Compound; Case; Method; Remark; Result
reaction Ru(chd)(CO)3* → Ru(chd)(CO)2* + CO* on Al-terminated RuAl(100) precovered with 16.1 H per nm²; 1.61 nm² cell, chd: 1,3-cyclohexadiene; harmonic transition-state theory on r2SCAN+rVV10//rev-vdW-DF2; "the same calculation in rev-vdW-DF2 missed its lab check on clean surfaces' barriers; the saddle has no imaginary mode on a rigid slab; the saddle is mainly another motion than the bond's breaking; may be too fast, as any rise to the separated fragments isn't counted"; "base-10 logarithm of the forward reaction rate constant in s⁻¹ at 200 °C 13.0; base-10 logarithm of the forward reaction rate constant in s⁻¹ at 300 °C 13.1; base-10 logarithm of the forward reaction rate constant in s⁻¹ at 400 °C 13.1; log10 of the reactive sticking coefficient at 300 °C, neglecting site blocking by the layer 0.0"
SiH4(a) → SiH3(a) + H(a) on Si-terminated Mo3Si(110) predosed to a coverage of 6.7 I atoms/nm²; lateral cell area: 1.35 nm²; harmonic transition-state theory on RPBE//rev-vdW-DF2; "an adsorbed state may be short-lived; the layer rearranges into a higher form than its reference, and a lower one may exist"; "base-10 logarithm of the forward reaction rate constant in s⁻¹ at 200 °C -4.9; base-10 logarithm of the forward reaction rate constant in s⁻¹ at 300 °C -2.3; base-10 logarithm of the forward reaction rate constant in s⁻¹ at 400 °C -0.4"
reaction CuCl* + Al* → AlCl* + Cu* on Al/Cu-terminated θ-CuAl2(101); -; harmonic transition-state theory on RPBE//rev-vdW-DF2; -; "log10 k_fwd (s⁻¹ per site, unit coverages) at 200 °C 8.3; log10 k_fwd (s⁻¹ per site, unit coverages) at 300 °C 9.0; log10 k_fwd (s⁻¹ per site, unit coverages) at 400 °C 9.5; log10 of the backward rate constant in site⁻¹ s⁻¹ at 300 °C and unit coverages 5.4"
Al(CH3)2Cl_ads → Al(CH3)2_ads + Cl_ads on aluminum-terminated NiAl(100); -; harmonic transition-state theory on RPBE//rev-vdW-DF2; it probably has a faster way to split; "base-10 logarithm of the forward reaction rate constant in s⁻¹ at 200 °C 11.4; base-10 logarithm of the forward reaction rate constant in s⁻¹ at 300 °C 11.6; base-10 logarithm of the forward reaction rate constant in s⁻¹ at 400 °C 11.8; log10 of the backward rate constant in site⁻¹ s⁻¹ at 300 °C and unit coverages 8.9; log10 of the probability of reaction per surface impingement from the gas at 300 °C 0.0"
AlClI2_ads → AlI2_ads + Cl_ads on aluminum-terminated Ni2Al3(10-11); -; harmonic transition-state theory on r2SCAN+rVV10//rev-vdW-DF2; the same calculation in rev-vdW-DF2 missed its lab check on barriers; "base-10 logarithm of the forward reaction rate constant in s⁻¹ at 200 °C 7.5; base-10 logarithm of the forward reaction rate constant in s⁻¹ at 300 °C 8.4; base-10 logarithm of the forward reaction rate constant in s⁻¹ at 400 °C 9.0; log10 of the backward rate constant in site⁻¹ s⁻¹ at 300 °C and unit coverages 9.7; log10 of the probability of reaction per surface impingement from the gas at 300 °C 0.0"
the reaction Ru(acac)2(CO)2* → Ru(CH3C(O)CHC(CH2)O)(acac)(CO)2* + H* on Ru(10-11); acac: acetylacetonate; harmonic transition-state theory on rev-vdW-DF2; "this method missed its lab check on barriers; close to its periodic image, so may depend on the cell's size"; "base-10 logarithm of the forward reaction rate constant in s⁻¹ at 200 °C 12.3; base-10 logarithm of the forward reaction rate constant in s⁻¹ at 300 °C 12.3; base-10 logarithm of the forward reaction rate constant in s⁻¹ at 400 °C 12.4; log10 of the backward rate constant in site⁻¹ s⁻¹ at 300 °C and unit coverages 3.4; log10 of the probability of reaction per surface impingement from the gas at 300 °C 0.0"
reaction Ni(CH2CHCH2)* → Ni* + CH2CHCH2* on Si-terminated NiSi2(111) precovered with 15.6 Ni per nm²; lateral cell area: 1.15 nm²; harmonic transition-state theory on optB88-vdW//rev-vdW-DF2; "the same calculation in rev-vdW-DF2 missed its lab check on clean surfaces' barriers; the saddle has no imaginary mode on a rigid slab; DFT didn't follow the whole path"; "base-10 logarithm of the forward reaction rate constant in s⁻¹ at 200 °C -0.6; base-10 logarithm of the forward reaction rate constant in s⁻¹ at 300 °C 1.6; base-10 logarithm of the forward reaction rate constant in s⁻¹ at 400 °C 3.1; log10 of the backward rate constant in site⁻¹ s⁻¹ at 300 °C and unit coverages 7.2"
surface reaction cyclo[C(CCH3)CHCHCHCH](ads) → cyclo[C(CCH2)CHCHCHCH](ads) + H(ads) on CoSi2(110) with mixed Co/Si termination; -; harmonic transition-state theory on optB88-vdW//rev-vdW-DF2; "the same calculation in rev-vdW-DF2 missed its lab check on barriers; the surface itself rearranges"; "base-10 logarithm of the forward reaction rate constant in s⁻¹ at 200 °C 2.7; base-10 logarithm of the forward reaction rate constant in s⁻¹ at 300 °C 4.4; base-10 logarithm of the forward reaction rate constant in s⁻¹ at 400 °C 5.6"
H-transfer step from adsorbed HCOOH to the Ir(100) surface, HCOOH* → COOH* + H*; -; harmonic transition-state theory on RPBE//rev-vdW-DF2; -; "base-10 logarithm of the forward reaction rate constant in s⁻¹ at 200 °C 7.3; base-10 logarithm of the forward reaction rate constant in s⁻¹ at 300 °C 8.2; base-10 logarithm of the forward reaction rate constant in s⁻¹ at 400 °C 8.8; log10 of the backward rate constant in site⁻¹ s⁻¹ at 300 °C and unit coverages 1.2; log10 of the probability of reaction per surface impingement from the gas at 300 °C -6.8"
loss of one I atom from adsorbed SiFI3 to the surface, forming SiFI2* and I*, on Si-terminated Mo5Si3(110); -; harmonic transition-state theory on RPBE//rev-vdW-DF2; the reactant is unbound in this method, so this means little; "base-10 logarithm of the forward reaction rate constant in s⁻¹ at 200 °C 11.6; base-10 logarithm of the forward reaction rate constant in s⁻¹ at 300 °C 11.7; base-10 logarithm of the forward reaction rate constant in s⁻¹ at 400 °C 11.8"
reaction IrF6* → IrF5* + F* on Si-terminated IrSi(011) (axes b < a < c) precovered with 3.8 N(CH3)2 per nm²; lateral cell area: 1.57 nm²; harmonic transition-state theory on optB88-vdW//rev-vdW-DF2; "the same calculation in rev-vdW-DF2 missed its lab check on clean surfaces' barriers; the layer rearranges into a higher form than its reference, and a lower one may exist; may be too fast, as any rise to the separated fragments isn't counted"; "base-10 logarithm of the forward reaction rate constant in s⁻¹ at 200 °C 7.9; base-10 logarithm of the forward reaction rate constant in s⁻¹ at 300 °C 8.7; base-10 logarithm of the forward reaction rate constant in s⁻¹ at 400 °C 9.2"
MoSi2(110) surface step MoOI3(a) → MoOI2(a) + I(a) (tetragonal phase, Mo/Si-terminated); -; harmonic transition-state theory on r2SCAN+rVV10//rev-vdW-DF2; the same calculation in rev-vdW-DF2 missed its lab check on barriers; "base-10 logarithm of the forward reaction rate constant in s⁻¹ at 200 °C 10.7; base-10 logarithm of the forward reaction rate constant in s⁻¹ at 300 °C 11.0; base-10 logarithm of the forward reaction rate constant in s⁻¹ at 400 °C 11.2; log10 of the backward rate constant in site⁻¹ s⁻¹ at 300 °C and unit coverages 12.0"
the reaction SiI3CH3* → SiI2CH3* + I* on Si/Ti-terminated C54-TiSi2(131) (axes a < b < c); -; harmonic transition-state theory on rev-vdW-DF2; "this method missed its lab check on barriers; an adsorbate has partly split; it probably has a faster way to split; further bonds break past the saddle"; "base-10 logarithm of the forward reaction rate constant in s⁻¹ at 200 °C 12.2; base-10 logarithm of the forward reaction rate constant in s⁻¹ at 300 °C 12.3; base-10 logarithm of the forward reaction rate constant in s⁻¹ at 400 °C 12.3"
H-transfer step from adsorbed NH2NH to the Pt(111) surface, NH2NH* → NH2N* + H*; -; harmonic transition-state theory on rev-vdW-DF2; this method missed its lab check on barriers; "base-10 logarithm of the forward reaction rate constant in s⁻¹ at 200 °C 1.3; base-10 logarithm of the forward reaction rate constant in s⁻¹ at 300 °C 3.5; base-10 logarithm of the forward reaction rate constant in s⁻¹ at 400 °C 5.0; log10 of the backward rate constant in site⁻¹ s⁻¹ at 300 °C and unit coverages 1.7"
the reaction MoCp2Cl2* → Mo(cyclo[CCHCHCHCH])CpCl2* + H* on Mo(110) precovered with 11.4 O per nm²; 1.75 nm² cell; harmonic transition-state theory on r2SCAN+rVV10//rev-vdW-DF2; "the same calculation in rev-vdW-DF2 missed its lab check on clean surfaces' barriers; the layer has a lower arrangement that the search missed; the layer rearranges into a higher form than its reference, and a lower one may exist; may be too fast, as any rise to the separated fragments isn't counted"; "base-10 logarithm of the forward reaction rate constant in s⁻¹ at 200 °C -1.7; base-10 logarithm of the forward reaction rate constant in s⁻¹ at 300 °C 0.8; base-10 logarithm of the forward reaction rate constant in s⁻¹ at 400 °C 2.6"
the reaction Hf(MeCp)(NH3)* → Hf(NH3)* + (MeCp)* on Hf/N-terminated HfN(100); -; harmonic transition-state theory on optB88-vdW//rev-vdW-DF2; "the same calculation in rev-vdW-DF2 missed its lab check on barriers; the saddle has no imaginary mode on a rigid slab; DFT didn't follow the whole path"; "base-10 logarithm of the forward reaction rate constant in s⁻¹ at 200 °C 1.0; base-10 logarithm of the forward reaction rate constant in s⁻¹ at 300 °C 3.1; base-10 logarithm of the forward reaction rate constant in s⁻¹ at 400 °C 4.6; log10 of the backward rate constant in site⁻¹ s⁻¹ at 300 °C and unit coverages 8.4"
reaction Si2H6* → SiH3SiH2* + H* on Si-terminated PtSi(011) (axes b < a < c) precovered with 4.4 PF3 per nm²; lateral cell area: 1.58 nm²; harmonic transition-state theory on r2SCAN+rVV10//rev-vdW-DF2; "the same calculation in rev-vdW-DF2 missed its lab check on clean surfaces' barriers; the layer rearranges into a lower form than its reference; the layer has a lower arrangement that the search missed; the barrier may be too high, as the path starts above the reactants' lowest state; counts from the reactant's rearranged layer; the top may be too high, as its layer is in a higher form than the reactant's; the search may have missed a lower arrangement of the layer"; "base-10 logarithm of the forward reaction rate constant in s⁻¹ at 200 °C -1.2; base-10 logarithm of the forward reaction rate constant in s⁻¹ at 300 °C 0.9; base-10 logarithm of the forward reaction rate constant in s⁻¹ at 400 °C 2.4"
the reaction AlH(CH3)2* → AlH(CH3)* + CH3* on Al/Ir-terminated IrAl(110) precovered with 15.6 Ir per nm²; 1.02 nm² cell; harmonic transition-state theory on optB88-vdW//rev-vdW-DF2; "the same calculation in rev-vdW-DF2 missed its lab check on clean surfaces' barriers; a bond is so stretched that an adsorbate may be little more than its pieces; a pose with a barely broken bond is lower; an adsorbed state may be short-lived; it may split as it lands; further bonds break past the saddle"; "base-10 logarithm of the forward reaction rate constant in s⁻¹ at 200 °C 8.7; base-10 logarithm of the forward reaction rate constant in s⁻¹ at 300 °C 9.4; base-10 logarithm of the forward reaction rate constant in s⁻¹ at 400 °C 9.9"
reaction CoCp(CO)2* → Co(CO)2* + (Cp)* on Co/Si-terminated CoSi(100) precovered with 1.9 (Cp) per nm²; lateral cell area: 1.56 nm²; harmonic transition-state theory on r2SCAN+rVV10//rev-vdW-DF2; "the same calculation in rev-vdW-DF2 missed its lab check on clean surfaces' barriers; the energy of spin polarization is rev-vdW-DF2's; an adsorbed state may be short-lived; the barrier may be far too high, as the path may not begin at the reactant's lowest pose; the slab's lower magnetic state isn't used; may be too fast, as any rise to the separated fragments isn't counted"; "base-10 logarithm of the forward reaction rate constant in s⁻¹ at 200 °C 4.8; base-10 logarithm of the forward reaction rate constant in s⁻¹ at 300 °C 6.5; base-10 logarithm of the forward reaction rate constant in s⁻¹ at 400 °C 7.6"
WOF4* → WF4* + O* on W-precovered, Si-terminated tetragonal WSi2(112) (18.5 W/nm²); lateral cell area: 1.24 nm²; harmonic transition-state theory on rev-vdW-DF2; "this method missed its lab check on clean surfaces' barriers; an adsorbed state may be short-lived; it may split as it lands; the barrier may be too high, as the path starts above the reactants' lowest state; the surface itself rearranges; the layer is metastable; may be too fast, as any rise to the separated fragments isn't counted; further bonds break past the saddle"; "base-10 logarithm of the forward reaction rate constant in s⁻¹ at 200 °C 3.4; base-10 logarithm of the forward reaction rate constant in s⁻¹ at 300 °C 5.0; base-10 logarithm of the forward reaction rate constant in s⁻¹ at 400 °C 6.2"
the reaction Rh(acac)3* → Rh(CH3C(O)CHC(CH2)O)(acac)2* + H* on Rh(111) precovered with 11.4 Al per nm²; 1.57 nm² cell, acac: acetylacetonate; harmonic transition-state theory on RPBE//rev-vdW-DF2; "the surface itself rearranges; the layer has a lower arrangement that the search missed; the search may have missed a lower arrangement of the layer; may be too fast, as any rise to the separated fragments isn't counted"; "base-10 logarithm of the forward reaction rate constant in s⁻¹ at 200 °C 4.1; base-10 logarithm of the forward reaction rate constant in s⁻¹ at 300 °C 5.6; base-10 logarithm of the forward reaction rate constant in s⁻¹ at 400 °C 6.6"
the reaction SiBr2I* → SiBrI* + Br* on Sc/Si-terminated ScSi(010) (axes c < a < b); -; harmonic transition-state theory on rev-vdW-DF2; "this method missed its lab check on barriers; further bonds break past the saddle"; "base-10 logarithm of the forward reaction rate constant in s⁻¹ at 200 °C 12.0; base-10 logarithm of the forward reaction rate constant in s⁻¹ at 300 °C 12.1; base-10 logarithm of the forward reaction rate constant in s⁻¹ at 400 °C 12.2; log10 of the backward rate constant in site⁻¹ s⁻¹ at 300 °C and unit coverages 3.3"
cleavage of AlClI2* into AlClI* and I* on Al/Cu-terminated η2-CuAl(001) (setting with b shortest and a longest); -; harmonic transition-state theory on r2SCAN+rVV10//rev-vdW-DF2; the same calculation in rev-vdW-DF2 missed its lab check on barriers; "base-10 logarithm of the forward reaction rate constant in s⁻¹ at 200 °C 8.0; base-10 logarithm of the forward reaction rate constant in s⁻¹ at 300 °C 8.8; base-10 logarithm of the forward reaction rate constant in s⁻¹ at 400 °C 9.4; log10 of the backward rate constant in site⁻¹ s⁻¹ at 300 °C and unit coverages 9.2; log10 of the probability of reaction per surface impingement from the gas at 300 °C 0.0"
the reaction HfCp2Cl* → HfCp2* + Cl* on Si-terminated HfSi(210) (axes b < c < a); -; harmonic transition-state theory on rev-vdW-DF2; this method missed its lab check on barriers; "base-10 logarithm of the forward reaction rate constant in s⁻¹ at 200 °C 5.3; base-10 logarithm of the forward reaction rate constant in s⁻¹ at 300 °C 6.6; base-10 logarithm of the forward reaction rate constant in s⁻¹ at 400 °C 7.5; log10 of the backward rate constant in site⁻¹ s⁻¹ at 300 °C and unit coverages 12.8"
CH3Br* → CH3* + Br* on the Mo/N-terminated β-Mo2N(001) surface; -; harmonic transition-state theory on RPBE//rev-vdW-DF2; a structure isn't fully relaxed; "base-10 logarithm of the forward reaction rate constant in s⁻¹ at 200 °C 9.1; base-10 logarithm of the forward reaction rate constant in s⁻¹ at 300 °C 9.9; base-10 logarithm of the forward reaction rate constant in s⁻¹ at 400 °C 10.4; log10 of the backward rate constant in site⁻¹ s⁻¹ at 300 °C and unit coverages -4.0; log10 of the probability of reaction per surface impingement from the gas at 300 °C -3.6"
Nb(CH3)3Cl2(a) → Nb(CH3)3Cl(a) + Cl(a) on Si-terminated NbSi2(10-12) predosed to a coverage of 5.2 I atoms/nm²; lateral cell area: 1.53 nm²; harmonic transition-state theory on RPBE//rev-vdW-DF2; "the surface itself rearranges; the layer rearranges into a higher form than its reference, and a lower one may exist; may be too fast, as any rise to the separated fragments isn't counted; the reactant is unbound in this method, so this means little"; "base-10 logarithm of the forward reaction rate constant in s⁻¹ at 200 °C -32.6; base-10 logarithm of the forward reaction rate constant in s⁻¹ at 300 °C -25.6; base-10 logarithm of the forward reaction rate constant in s⁻¹ at 400 °C -20.8"
CH3C(ads) → CH2C(ads) + H(ads) on NiSi(010) (Ni/Si termination, b < a < c); -; harmonic transition-state theory on optB88-vdW//rev-vdW-DF2; the same calculation in rev-vdW-DF2 missed its lab check on barriers; "base-10 logarithm of the forward reaction rate constant in s⁻¹ at 200 °C 6.8; base-10 logarithm of the forward reaction rate constant in s⁻¹ at 300 °C 7.8; base-10 logarithm of the forward reaction rate constant in s⁻¹ at 400 °C 8.5; log10 of the backward rate constant in site⁻¹ s⁻¹ at 300 °C and unit coverages 6.0"
reaction Ni(CO)4* → Ni(CO)3* + CO* on Ni-terminated δ-Ni2Si(100) (axes b < a < c) precovered with 7.6 H per nm²; lateral cell area: 1.05 nm²; harmonic transition-state theory on rev-vdW-DF2; "this method missed its lab check on clean surfaces' barriers; the layer rearranges into a higher form than its reference, and a lower one may exist; an adsorbed state may be short-lived; it may split as it lands; the barrier may be too high, as the path starts above the reactants' lowest state; may be too fast, as any rise to the separated fragments isn't counted"; "base-10 logarithm of the forward reaction rate constant in s⁻¹ at 200 °C 6.7; base-10 logarithm of the forward reaction rate constant in s⁻¹ at 300 °C 7.7; base-10 logarithm of the forward reaction rate constant in s⁻¹ at 400 °C 8.4"
reaction Rh(CH2CHCH2)(CO)* → Rh(CH2CHCH2)* + CO* on Si-terminated MnP-type RhSi(011) (axes b < a < c) precovered with 6.3 Cl per nm²; lateral cell area: 1.58 nm²; harmonic transition-state theory on rev-vdW-DF2; "this method missed its lab check on clean surfaces' barriers; the barrier may be far too high, as the path may not begin at the reactant's lowest pose"; "base-10 logarithm of the forward reaction rate constant in s⁻¹ at 200 °C 2.7; base-10 logarithm of the forward reaction rate constant in s⁻¹ at 300 °C 4.5; base-10 logarithm of the forward reaction rate constant in s⁻¹ at 400 °C 5.8; log10 of the backward rate constant in site⁻¹ s⁻¹ at 300 °C and unit coverages 2.5"